Calculated properties

We ran PBEsol+DMFT at 600 K on TiOF (Pmmn) (double counting: following, kelvin: 600) and found that its magnetic-ion contribution to the states at the poorer edge of the DMFT gap (0 if there is no gap or a wide band sets it) is 92 %.
When CuInNi$_2$S$_4$ (I$\bar{4}$2m) (double counting: fixed, kelvin: 600) is calculated with PBEsol+DMFT at 600 K with a fixed double counting, the magnetic-ion contribution to the states at the poorer edge of the DMFT gap (0 if there is no gap or a wide band sets it) is 0.0 %.
We ran PBEsol+DMFT at 600 K on In$_3$Li$_3$Mn$_2$O$_8$ (R3m) (double counting: following, kelvin: 600) and found that its magnetic-ion contribution to the states at the poorer edge of the DMFT gap (0 if there is no gap or a wide band sets it) is 0.0 %.
When AlCO$_2$Ti$_4$ (P6$_3$/mmc) is calculated with PBEsol+DMFT at 600 K with a fixed double counting, the magnetic-ion contribution to the states at the poorer edge of the DMFT gap (0 if there is no gap or a wide band sets it) is 0.0 %.
We ran PBEsol+DMFT at 600 K with a fixed double counting on LaMn$_4$Sb$_{12}$ (Im$\bar{3}$) (double counting: fixed, kelvin: 600) and found that its magnetic-ion contribution to the states at the poorer edge of the DMFT gap (0 if there is no gap or a wide band sets it) is 0.0 %.
When Co$_8$In$_4$YZr$_3$ (Pm$\bar{3}$m) (double counting: fixed, kelvin: 600) is calculated with PBEsol+DMFT at 600 K with a fixed double counting, the magnetic-ion contribution to the states at the poorer edge of the DMFT gap (0 if there is no gap or a wide band sets it) is 0.0 %.
We ran PBEsol+DMFT at 600 K with a fixed double counting on TiCo2Zn (Fm-3m) (double counting: fixed, kelvin: 600) and found that its magnetic-ion contribution to the states at the poorer edge of the DMFT gap (0 if there is no gap or a wide band sets it) is 0.0 %.
When Co3OF4 (Cmcm) (u: 7.2, double counting: following, kelvin: 600) is calculated with PBEsol+DMFT at 600 K with U = 7.2 eV, the magnetic-ion contribution to the states at the poorer edge of the DMFT gap (0 if there is no gap or a wide band sets it) is 87 %.